Computed values

[DFT-r2SCAN] tetragonal YScIn2N4 (space group P4/mmm), ε_biax = +1.2% in the (001) plane: V/N = 13.1 Å3/atom
[PET-OMat-S (machine-learned potential)] trigonal ordered Mg0.5Zn0.5O (space group P-3m1): V/N = 9.9 Å3/atom